formula  symmetry  system  theory  result
layered hexagonal MgMoN2  -  element: N  HSE06 hybrid DFT  Vzz(N) -2.11 10²¹ V/m²; ηQ(N) 0.00; ¹⁴N quadrupolar coupling constant CQ 1.044 MHz; position of the highest-frequency N-14 NQR line 0.783 MHz
LuN2Nb  P6_3/mmc  -  r2SCAN meta-GGA  Vzz(N) -1.13 10²¹ V/m²; ηQ(N) 0.00; position of the highest-frequency N-14 NQR line 0.418 MHz
Mo3N2  R-3m  -  r2SCAN meta-GGA  Vzz(N) 0.60 10²¹ V/m²; ηQ(N) 0.00; position of the highest-frequency N-14 NQR line 0.223 MHz
hexagonal antiperovskite Ba3NSb  P6_3/mmc  -  r2SCAN meta-GGA  Vzz(N) -0.69 10²¹ V/m²; ηQ(N) 0.00; ¹⁴N quadrupolar coupling constant CQ 0.341 MHz
LiSrN  P42/mmc  -  r2SCAN meta-GGA  Vzz(N) -1.66 10²¹ V/m²; ηQ(N) 0.39; ¹⁴N quadrupolar coupling constant CQ 0.820 MHz
gamma-N  -  -  r2SCAN meta-GGA  Vzz(N) -11.27 10²¹ V/m²; ηQ(N) 0.00; ¹⁴N quadrupolar coupling constant CQ 5.569 MHz